With DD-r2SCANH with spin-orbit coupling, we obtain for Ca2SrGeS4 (P21/c) a theoretical VBM–CBM gap of 2.98 eV.
With HSE06 hybrid DFT, we obtain for HfTaN3 (Ibca) a theoretical minimum direct band gap of 1.68 eV and a theoretical energy gap including spin-orbit interaction of 1.67 eV.
With r2SCAN meta-GGA, we obtain for RhY2Ge6 (Cmce) a shear modulus μ of 60 GPa and a Young's modulus E of 150 GPa.
Calculations on Zr9N11 (P2/m) with r2SCAN meta-GGA yield an incompressibility of 154 GPa.
With r2SCAN+rVV10, we obtain for Sn3SiS8 (C2/m) a shear modulus μ of 21 GPa and a Young's modulus E of 51 GPa.
With r2SCAN meta-GGA, we obtain for BiPdO2 (P21/m) a formation energy of -0.78 eV atom⁻¹.
With r2SCAN meta-GGA, we obtain for ZrTc4Ge2 (R-3m) an incompressibility of 180 GPa.
Calculations on Ta4Hf2LuN8 (Cmcm) with r2SCAN meta-GGA yield a volume of 11.3 A^3/atom.
Calculations on Ba3Y2O6 (Cmce) with HSE06 hybrid DFT yield a theoretical VBM–CBM gap of 4.03 eV.
Calculations on TiMn3N4 (I4/mmm) with r2SCAN meta-GGA yield a net spin moment of 0.00 μB/atom.
Calculations on Nb10Zr2Ba2K2O17F2 (I4/mmm) with r2SCAN meta-GGA yield a density of 6.07 g/cm³, a cohesive energy Ec of 6.53 eV atom⁻¹ and a DOS at EF of 0.19 per eV per atom.
With r2SCAN+rVV10, we obtain for In3Tl2KSe6 (C2/m) a formation energy of -0.79 eV atom⁻¹.
With RPBE, we obtain for Mo3Sb (Pm-3n) (compare: elements) a V0 (RPBE) of 16.97 A^3/atom and a formation energy computed using the RPBE functional of 0.130 eV atom⁻¹.
With r2SCAN meta-GGA, we obtain for SmTiO2N (Pc) an incompressibility of 187 GPa.
Calculations on the V4Si5As3 (0 0 1) surface (P4mm) (sites: 1) with RPA, on RPBE's structures yield a hydrogen adsorption energy in the random phase approximation of -0.29 eV.
Calculations on a neutral Se vacancy in Cs3WAsSe3 (Pnma) (Se-rich) with r2SCAN meta-GGA yield a formation enthalpy of 3.19 eV.
Calculations on HfSiO4 (I41/amd) with r2SCAN meta-GGA yield a clamped-ion dielectric permittivity ε(∞) of 3.71, a frequency of the softest optical mode at the Brillouin-zone center of 144 1/cm and a highest Γ-point phonon frequency including LO–TO splitting of 1110 1/cm. Measurements on HfSiO4 (phase not stated) find an electronic permittivity of 3.8.
With HSE06 hybrid DFT, we obtain for HgAg2GeTe3Se (Cm) a theoretical minimum direct band gap of 0.52 eV.
With DFT (PBEsol), we obtain for the Rh2SiSb (1 0 1) surface (P21/m) a surface formation energy of 1.56 J m⁻².
With DD-RSH-CAM with spin-orbit coupling, we obtain for CuLuSe2 (C2/m) a theoretical VBM–CBM gap of 2.24 eV.
With r2SCAN meta-GGA, we obtain for Au4Zr12C9Sb6 (P-31m) a net spin moment of 0.00 μB/atom.
With r2SCAN meta-GGA, we obtain for the Pd2RuZr2 (1 0 5) surface (I4/mmm) a work function φ of 4.11 eV.
With r2SCAN meta-GGA, we obtain for Y2Bi12PtRuO24 (R-3) a net spin moment of 0.00 μB/atom.
Calculations on AlFeB2As4O16 (I-4) with r2SCAN+U yield a theoretical VBM–CBM gap of 3.40 eV.
Calculations on Ca3EuCl4F4 (P4mm) with r2SCAN meta-GGA yield a density of 3.83 g/cm³, a formation energy ΔEcp relative to the most competing phases of 6 meV/atom and a cohesive energy Ec of 4.94 eV atom⁻¹.
With r2SCAN meta-GGA, we obtain for NbSb2 (C2/m) a shear modulus μ of 74 GPa and a Young's modulus E of 180 GPa.
Calculations on the (310) surface of SrTaO3 (I4/mcm) with r2SCAN meta-GGA (remark: perhaps lowered by a distortion) yield a surface formation energy of 1.19 J m⁻².
With r2SCAN meta-GGA, we obtain for the Nb3TaLi4O12 (10-11) surface (R3) a surface formation energy of 1.17 J m⁻².
With r2SCAN meta-GGA, we obtain for Ta4TiN5 (R-3m) a volume of 10.5 A^3/atom.
With r2SCAN meta-GGA, we obtain for CaPd5Zn2 (I4/mmm) a formation energy of -0.60 eV atom⁻¹.
With DFT (PBEsol), we obtain for fcc La (Fm-3m) a formation energy of 0.00 eV atom⁻¹.
With r2SCAN meta-GGA, we obtain for TiY2Sb4F30 (C2/m) a volume of 14.5 A^3/atom.